BaIrIn<sub>2</sub> (space group #63), (001) biaxial strain, ε<sub>∥</sub> = +1%, ε<sub>⊥</sub> = 0 by r2SCAN → average nearest-neighbor distance 2.892 Å, distance from indium to the closest atom in its first coordination shell 2.804 Å, maximum distance from In to its first-shell neighbors 3.120 Å
Ti<sub>3</sub>Te<sub>4</sub> (space group #166), cell parameters taken from Sn<sub>3</sub>Te<sub>4</sub> by rev-vdW-DF2 → average nearest-neighbor distance 2.867 Å, ⟨d<sub>NN</sub>⟩ (Ti site, 6-fold coordination) 2.908 Å
UH₂O₄ (space group Cmce, #64), +3% biaxial strain in the (100) plane by r2SCAN (remark: doubtful: two programs disagree under PBEsol) → average nearest-neighbor distance 1.321 Å, distance from uranium to the closest atom in its first coordination shell 1.784 Å, maximum distance from U to its first-shell neighbors 1.784 Å
2H beta-CuCNS, [0001], [11-20] shear strain component = +3.38% by HSE06 → average nearest-neighbor distance 1.476 Å, distance from sulfur to the closest atom in its first coordination shell 1.656 Å, maximum distance from S to its first-shell neighbors 1.656 Å
α-Ti, [0001], [11-20] shear strain component = +4.5% by r2SCAN → average nearest-neighbor distance 2.821 Å, distance from titanium to the closest atom in its first coordination shell 2.821 Å, maximum distance from Ti to its first-shell neighbors 2.935 Å
Mo10B4AsP (space group I422), +2% uniaxial strain along [100], other dimensions held by r2SCAN → average nearest-neighbor distance 2.298 Å, distance from arsenic to the closest atom in its first coordination shell 2.606 Å, maximum distance from As to its first-shell neighbors 2.793 Å
Al<sub>2</sub>SeSCl<sub>2</sub> (space group #6), +2.4% strain along [010], no Poisson relaxation by HSE06+D3 → average nearest-neighbor distance 2.175 Å, distance from sulfur to the closest atom in its first coordination shell 2.300 Å, maximum distance from S to its first-shell neighbors 2.334 Å
VTi<sub>2</sub>Si<sub>2</sub>C<sub>5</sub> (space group #156), cell parameters taken from NbTi<sub>2</sub>Si<sub>2</sub>C<sub>5</sub> by r2SCAN → average nearest-neighbor distance 1.963 Å, ⟨d<sub>NN</sub>⟩ (V site, 4-fold coordination) 1.989 Å
Al<sub>2</sub>RuCu<sub>2</sub> (space group #139), cell parameters taken from Al<sub>2</sub>CoCu<sub>2</sub> by PBEsol → average nearest-neighbor distance 2.480 Å, ⟨d<sub>NN</sub>⟩ (Ru site, 14-fold coordination) 2.666 Å
Y<sub>4</sub>Ag<sub>4</sub>Se<sub>3</sub>STe<sub>4</sub> (space group #6), [001], [010] shear strain component = +5.4% by HSE06 → average nearest-neighbor distance 2.815 Å, distance from selenium to the closest atom in its first coordination shell 2.762 Å, maximum distance from Se to its first-shell neighbors 3.421 Å
Ga7As6Sb (space group R3m), +3% biaxial strain in the (0001) plane, other dimensions held by r2SCAN → average nearest-neighbor distance 2.489 Å, distance from arsenic to the closest atom in its first coordination shell 2.468 Å, maximum distance from As to its first-shell neighbors 2.535 Å
HfS<sub>2</sub> (space group #164), cell parameters taken from PtS<sub>2</sub> by r2SCAN+D3(BJ) → average nearest-neighbor distance 2.483 Å, ⟨d<sub>NN</sub>⟩ (Hf site, 6-fold coordination) 2.483 Å
Zr<sub>2</sub>InN (space group #194), +1% strain along [0001], no Poisson relaxation by r2SCAN → average nearest-neighbor distance 2.495 Å, distance from zirconium to the closest atom in its first coordination shell 2.279 Å, maximum distance from Zr to its first-shell neighbors 2.279 Å
FePt<sub>5</sub> (space group #12), (100) biaxial strain, ε<sub>∥</sub> = +2%, ε<sub>⊥</sub> = 0 by PBEsol → average nearest-neighbor distance 2.721 Å, distance from iron to the closest atom in its first coordination shell 2.702 Å, maximum distance from Fe to its first-shell neighbors 2.794 Å
Ti<sub>3</sub>MoSi<sub>4</sub> (space group #47), (001) biaxial strain, ε<sub>∥</sub> = +3%, ε<sub>⊥</sub> = 0 by r2SCAN → average nearest-neighbor distance 2.607 Å, distance from titanium to the closest atom in its first coordination shell 2.601 Å, maximum distance from Ti to its first-shell neighbors 2.934 Å
MnS6F2 (space group C2/m), -3.6% biaxial strain in the (010) plane, other dimensions held by r2SCAN+rVV10 → average nearest-neighbor distance 2.072 Å, distance from manganese to the closest atom in its first coordination shell 2.122 Å, maximum distance from Mn to its first-shell neighbors 2.122 Å